Computed values

## ReTcBr8 (P2, monoclinic)
r²SCAN+rVV10 results
formation energy per atom: -0.47 eV per atom

## Lu4Fe3O12 (C2, monoclinic)
r²SCAN+U results
formation energy per atom: -2.70 eV per atom